Calculated properties

At the HISS level, the (100) surface of LaCoBC (P4/nmm) (9.3 Å film) shows a calculated bandgap energy of 0.00 eV.
According to DFT-PBEsol, SrCaZrPbO6 (R3, No. 146) has an incompressibility of 133 GPa.
At the DFT-HSE06 level, NaSrLaBr6 (P3, No. 143) shows a calculated largest E_g near the Fermi energy of 5.100 eV and a calculated ε(lowest unoccupied) − ε(highest occupied) of 5.100 eV.
At the DFT-PBEsol level, the (110) surface of MoRu3Al2 (P4/mmm) (6.3 Å film) (remark: doubtful: this method may have relaxed the cell to another structure than the given one) shows a surface energy per unit area of 2.71 J/m^2.
According to rVV10, a nanosheet of Hf2Pt3S7Se3 (Cm, No. 8) (2-layer) (remark: doubtful) has an ionization potential (IP) of 5.56 eV.
At the DFT-r2SCAN level, Hf2Ti2VN5 (R-3m, No. 166) shows a unit-cell edge length a of 3.072 Å and a lattice constant c of 37.37 Å.
According to PET-MAD-S 1.6+D3(BJ) (machine-learned potential), Te2BiAsCl2 (Cm) has a polycrystalline shear modulus in the Voigt-Reuss-Hill approximation of 12.42 GPa, an isotropic Young's modulus in the Voigt–Reuss–Hill (VRH) scheme of 31.12 GPa, a max. Γ phonon freq. (computed cell) of 239.6 1/cm, an energy of mixing ΔE_mix (reference states: TeAsCl and TeBiCl, both in space group P63mc) of -7.406 meV/atom and a ν_H of 0.253.
At the DFT-HSE06 level, the (11-20) facet of AgIn3 (P-6m2, No. 187) (4.8 Å thick film) (remark: doubtful: it includes the strain energy of another functional's geometry) shows a surface energy per unit area of 0.46 J/m^2.
According to SevenNet-l3i5 (machine-learned potential), BaPtAuBiSb (P21/m, No. 11) has an incompressibility of 60 GPa.
At the DFT-PBEsol level, La2Rh3Zn (P63/mmc) shows an electronic density of states near the Fermi level (within about 0.4 eV) of 0.625 states/eV per atom, an elastic constant C11 of 189.8 GPa, an elastic constant C12 of 83.43 GPa, an elastic constant C13 of 99.72 GPa, an elastic constant C33 of 207.0 GPa and an elastic constant C44 of -0.39 GPa.
At the DFT-PBEsol level, Ru4Co4Ni3Rh (Fmm2) shows an atomic volume of 11.8 Å³/atom.
According to DFT-HSE06, the Se_N defect in AgCNS (Pnnm, No. 58) (substituted fraction x = 1/8) has a substitution energy of 1.91 eV.
At the DFT-HSE06 level, the (10-10) surface of MgCd2Se3 (P-3m1) (13.7 Å film) shows a calculated bandgap energy of 1.40 eV.
According to DFT-HSE06, a neutral Th vacancy in Li2ThTl2S4 (C2/m) (36-atom cell) has a calculated largest E_g near the Fermi energy of 1.540 eV and a calculated ε(lowest unoccupied) − ε(highest occupied) of 1.540 eV.
According to PBEsol+DMFT, the (010) facet of TiVO3 (P21/m, No. 11) (10.1 Å thick film) has a long-time d-shell moment in the paramagnet (maximum over sites) of 2.660 Bohr magnetons and a max. instantaneous d moment of 2.830 Bohr magnetons.
At the DFT-PBEsol level, CaMg11Pd (C2/m) shows an incompressibility of 41 GPa.
At the HSEsol level, the F_P defect in WC-type molybdenum phosphide (5.56% F substitution) shows an electronic density of states near the Fermi level (within about 0.4 eV) of 0.320 states/eV per atom.
At the DFT-PBEsol level, the V_Mg[0] defect in MgAuCu2 (P4/mmm, No. 123) (32-atom host supercell, chemical potentials taken from the elemental phases) shows a defect formation energy of 1.74 eV.
At the DFT-r2SCAN level, the (10-11) facet of A-type yttria (11.1 Å thick film) shows an electron affinity of 1.28 eV. Experiment gives Y2O3 (Ia-3) an electron affinity of 1.84 eV.
According to DFT-PBEsol, Ag2AlGaS2Te2 (C2, No. 5) has an average electron effective mass of 0.12 m_0.
According to DFT-PBEsol, the Sn_Ge defect in Hf3Ta2Ge3 (P63/mcm, No. 193) (substituted fraction x = 1/12) has an electronic density of states near the Fermi level (within about 0.4 eV) of 0.548 states/eV per atom.
According to DFT-r2SCAN, the Zn_Fe defect in full-Heusler MnFe2Si (substituted fraction x = 1/16) (remark: doubtful) has an electronic density of states near the Fermi level (within about 0.4 eV) of 0.655 states/eV per atom, a spin polarization near the Fermi level of 77.67 %, a total spin magnetic moment of the cell of 24 Bohr magnetons and a highest spin magnetic moment among all atomic sites of 2.889 Bohr magnetons.
At the DFT-PBEsol level, La2YB6 (R-3m, No. 166) shows a crystallographic density D_x of 6.159 g cm⁻³, an average nearest-neighbor distance ⟨d_NN⟩ of 2.134 Å, a unit-cell edge length a of 5.703 Å, a lattice constant c of 12.39 Å, a mean interatomic distance between yttrium and its 12 nearest neighbouring atoms of 2.791 Å and a mean interatomic distance between lanthanum and its 12 nearest neighbouring atoms of 2.816 Å.
At the r2SCAN+SOC level, the Zr_Sc defect in Sc2TiB6 (P-31m, No. 162) (substituted fraction x = 1/12) shows a substitution energy of -0.43 eV.
According to DFT-PBEsol, the (010) facet of BaCuCrTe3 (P21/m, No. 11) (8.4 Å thick film) has a surface energy per unit area of 0.51 J/m^2.
At the HISS level, the (100) facet of Pd5Ag2 (C2/c, No. 15) (12.3 Å thick film) shows an E_vac − E_F of 5.02 eV.
At the DFT-PBEsol level, the (11-20) facet of Hg2ZnSe3 (P3m1, No. 156) (10.5 Å thick film) shows an electron affinity of 4.73 eV.
According to rVV10, the Be_Ge defect in GeS2 (germanium(IV) sulfide) (P42/nmc, No. 137) (substituted fraction x = 1/8) has a calculated largest E_g near the Fermi energy of 0.846 eV and a calculated ε(lowest unoccupied) − ε(highest occupied) of 0.000 eV. When undoped GeS2 (amorphous) is measured, the optical gap is 3.2 eV (298 K, approximate).
At the HISS level, SrLa2Ni9 (R-3m, No. 166) shows an electronic density of states near the Fermi level (within about 0.4 eV) of 0.304 states/eV per atom, a spin polarization near the Fermi level of 21.40 % and a highest spin magnetic moment among all atomic sites of 0.698 Bohr magnetons.
At the HSEsol level, W3Sn (Pm-3n, No. 223) shows an electronic density of states near the Fermi level (within about 0.4 eV) of 0.413 states/eV per atom.
At the r2SCAN+D3(BJ) level, a nanosheet of HfZrS2Se2 (Cm, No. 8) (1-layer slab) (remark: doubtful) shows an average electron effective mass of 0.45 m_0.
According to DFT (LDA), the (11-20) surface of CaPtAs (P-6m2) (8.4 Å film) has an electronic density of states near the Fermi level (within about 0.2 eV) of 0.519 states/eV per atom.